First-principles data

formula, symmetry, system, method, remark, harmonic mean of the directional hole effective masses [mₑ]
Cs₅AuO₂Te, #123, +1.5% uniaxial strain along [001], r2SCAN, doubtful, 1.918